gallium(III) arsenide (GaAs), Ti interstitial (Ti<sub>i</sub>), charge +2, spin 1, about C3v symmetry, nucleus: As with 4 Ga at 2.49 to 2.56 Å and 1 Ti at 2.80 Å, 2.8 Å from the atom with the most spin, mean of 3 alike | PBEsol on HSE06 geometries | arsenic-75 quadrupolar coupling constant C<sub>Q</sub>: 32.0 MHz | integrated spin magnetization in the atom's Voronoi volume: 0.027 electrons